DFT results

MACE-MPA-0 (machine-learned potential) run on ordered Ta0.25Nb0.75 (space group Fm-3m) finished: frequency of the highest optical mode at Γ in the computed cell = 200.3 1/cm, enthalpy of mixing ΔH_mix with respect to pure Im-3m niobium and Im-3m tantalum = 0.882 meV atom⁻¹